Ca4La3YIr4Zn4 (C2) by SevenNet-l3i5 (machine-learned potential) => transverse speed of sound in a polycrystal 1.656 km/s, elastic Debye temperature 190.5 K
Cs₂Ti₂TeSe₃ (P1, No. 1) by HSE06 => transverse speed of sound in a polycrystal 1.218 km/s, elastic Debye temperature 119.9 K
Zr₄AgAu₃Zn₈ (Imm2, No. 44) by PET-OMAD-S (machine-learned potential) => transverse speed of sound in a polycrystal 2.111 km/s, elastic Debye temperature 277.0 K
Ba₃Sr₃Bi₂SbCl₃ (Cm, No. 8) by HSE06 => transverse speed of sound in a polycrystal 1.188 km/s, elastic Debye temperature 117.0 K
CsRbRuCl₄Br₂ (I4̄m2, No. 119) by MACE-MPA-0 (machine-learned potential) => transverse speed of sound in a polycrystal 1.113 km/s, elastic Debye temperature 114.8 K
Zn₂Hg₃Se₂Te₃ (Cm, No. 8) by MACE-MPA-0 (machine-learned potential) => transverse speed of sound in a polycrystal 1.519 km/s, elastic Debye temperature 160.6 K
PbCd3Se2Te2 (Amm2) by PBEsol => transverse speed of sound in a polycrystal 1.438 km/s, elastic Debye temperature 152.3 K
Ba6Mg6In4GaGe (P-62m) by r2SCAN (remark: doubtful: it relaxed to a cell whose proportions differ from the given one's by over 8%) => transverse speed of sound in a polycrystal 1.728 km/s, elastic Debye temperature 178.9 K
Tl₂HgBr₄ (C2/m, No. 12) by PBEsol => transverse speed of sound in a polycrystal 0.927 km/s, elastic Debye temperature 96.42 K
ordered MoAs₀.₂₅P₀.₇₅ (Pm, No. 6) by MACE-MPA-0 (machine-learned potential) => transverse speed of sound in a polycrystal 3.922 km/s, elastic Debye temperature 528.2 K
La₄Zn₄Al₃In (Pm, No. 6) by r2SCAN => transverse speed of sound in a polycrystal 2.605 km/s, elastic Debye temperature 298.5 K
FeNbGe₂ (P4/nmm, No. 129) by PBEsol => transverse speed of sound in a polycrystal 3.206 km/s, elastic Debye temperature 432.5 K
CoNiCu₄ (P3m1, No. 156) by PBEsol => transverse speed of sound in a polycrystal 2.816 km/s, elastic Debye temperature 422.7 K
Sn₂GeSe₄ (C2/m, No. 12) by r2SCAN => transverse speed of sound in a polycrystal 1.797 km/s, elastic Debye temperature 202.2 K
Ta₂NiPd₃Au₂ (C222, No. 21) by SevenNet-0 (machine-learned potential) => transverse speed of sound in a polycrystal 1.771 km/s, elastic Debye temperature 237.8 K
Hf₂TiRu₄Al (Pmmm, No. 47) by MACE-MPA-0 (machine-learned potential) => transverse speed of sound in a polycrystal 3.138 km/s, elastic Debye temperature 416.8 K
FeCoPd₂As₂ (P4̄m2, No. 115) by r2SCAN (remark: doubtful) => transverse speed of sound in a polycrystal 1.813 km/s, elastic Debye temperature 252.1 K
Ag₆Cu₃Al₂In (C2/m, No. 12) by MACE-MPA-0 (machine-learned potential) => transverse speed of sound in a polycrystal 1.756 km/s, elastic Debye temperature 232.8 K
LaAgGa₂ (Cmcm, No. 63) by HSE06 => transverse speed of sound in a polycrystal 2.396 km/s, elastic Debye temperature 283.8 K
Ta₄Co₃IrGe₄ (Pm, No. 6) by PET-OMat-S (machine-learned potential) => transverse speed of sound in a polycrystal 2.599 km/s, elastic Debye temperature 354.8 K
VFe₂C (Pna2₁, No. 33) by SevenNet-0 (machine-learned potential) => transverse speed of sound in a polycrystal 2.996 km/s, elastic Debye temperature 465.6 K
SrLa₃Pd₄As₄ (C2/m, No. 12) by r2SCAN => transverse speed of sound in a polycrystal 2.252 km/s, elastic Debye temperature 265.1 K
ordered Hf₀.₅Zr₀.₅Si₂ (P1̄, No. 2) by r2SCAN => transverse speed of sound in a polycrystal 3.932 km/s, elastic Debye temperature 507.9 K
FeCo₄Ni (P3m1, No. 156) by PBEsol => transverse speed of sound in a polycrystal 3.052 km/s, elastic Debye temperature 465.1 K
CuAg₃Al₃ (R3, No. 146) by PBEsol => transverse speed of sound in a polycrystal 2.126 km/s, elastic Debye temperature 287.2 K
MgTa2Se2S2 (Pnnm) by PBEsol => transverse speed of sound in a polycrystal 2.644 km/s, elastic Debye temperature 327.6 K
CsRbLi₂Br₄ (Imm2, No. 44) by PET-OMAD-S (machine-learned potential) => transverse speed of sound in a polycrystal 1.411 km/s, elastic Debye temperature 148.3 K
Y₁₆Sc₃Al₅O₃₆ (P1, No. 1) by PBEsol => transverse speed of sound in a polycrystal 3.594 km/s, elastic Debye temperature 498.4 K
HfIrCoAl (I-4m2) by r2SCAN => transverse speed of sound in a polycrystal 2.679 km/s, elastic Debye temperature 362.7 K
K₄Li₃AgSe₄ (I4̄2m, No. 121) by PBEsol => transverse speed of sound in a polycrystal 2.148 km/s, elastic Debye temperature 245.7 K
CaCu₃Si₃GeO₁₂ (R3̄, No. 148) by MACE-MPA-0 (machine-learned potential) => transverse speed of sound in a polycrystal 5.129 km/s, elastic Debye temperature 814.1 K
Nb₂CrFe₃ (P6₃/mmc, No. 194) by r2SCAN (remark: doubtful) => transverse speed of sound in a polycrystal 3.282 km/s, elastic Debye temperature 453.3 K